a Ge dangling bond (backed by two O and one Ge) near the interface of GeO2 on Ge(001) (model 2), 1.2 Å into the amorphous GeO2 from interface 1; HISS (remark: one site in one model; the same calculation in HSE06 missed its lab check); transition level above valence band of Ge (+1/-1) 0.70 eV